DFT results

[r2SCAN] Cs2AgAuBr3Cl3 in Fmm2: crystal density = 4.742 g cm⁻³, average nearest-neighbor distance = 2.684 Å, cell length a = 10.48 Å, unit-cell parameter b = 10.72 Å, lattice parameter c = 11.43 Å, avg. NN distance (Cl) = 2.355 Å
[r2SCAN] GeSi5 in C222, neutral H at an interstitial site (H_i), 48-atom cell: largest displacement magnitude among host-lattice atoms = 0.442 Å